N1 O2 [P21/c] was studied in r²SCAN+D3(BJ), where its bulk modulus B_0 equals 13 GPa. When N1 O2 (ionic nitrosonium nitrate) is measured, the bulk modulus is 45 GPa (zero-pressure value from equation of state).

Within PET-OMat-S (machine-learned potential), Ti2 W5 [C2/m] is found to have a bulk modulus B_0 of 222 GPa.

Within PET-OMat-S (machine-learned potential), Fe3 Os1 Ta4 [P4/mmm] is found to have a bulk modulus B_0 of 225 GPa.

In3As2Sb [P-3m1] was studied in PET-OMat-S (machine-learned potential), where its bulk modulus B_0 equals 52 GPa.